Calculations on Cd4MnSe2Te3 (space group Imm2, orthorhombic) with LDA (remark: not the ground state) yield a net magnetic moment of 0.50 μB/atom.